Calculated properties

We ran mBEEF on Al6Ga2N6AsP (space group Cm) (remark: doubtful: it includes the strain energy of another functional's geometry) and found that its mixing energy relative to GaAl3N3As and GaAl3N3P in the Pm structure is 1.605 meV per atom.